DFT results

Ag2CuGeS4 [Pmn21] by r2SCAN meta-GGA => theoretical band gap Eg 0.00 eV
ordered Hf₀.₅Zr₀.₅Al [P4/mmm] by r2SCAN meta-GGA => R(450 nm) 47 %, R(550 nm) 48 %, R(633 nm) 49 %, R(650 nm) 50 %
Ge₃NbPt₄Y₂ [P4̄m2] by r2SCAN meta-GGA => bare Drude plasma energy 2.31 eV, lowest of the three principal unscreened plasma energies 1.91 eV, position of the lowest plasmon resonance 15.74 eV, solar absorptivity of the opaque material 52 %, T_lum (film thickness 10 nm) 26 %, hyperbolic window width 0.00 eV
Ca4O3F2 [C2/m] by r2SCAN shifted to the HSE06 gap => absorption threshold for vertical transitions at α = 1 μm⁻¹ 5.73 eV, theoretical absorption onset energy minus bandgap 0.09 eV, absorption threshold for vertical transitions at α = 10 μm⁻¹ 6.21 eV, direct-transition absorption coefficient α(589 nm) 0.00 per μm, η_max of an ideal 0.5 μm thick solar cell (direct transitions only) 0.0 %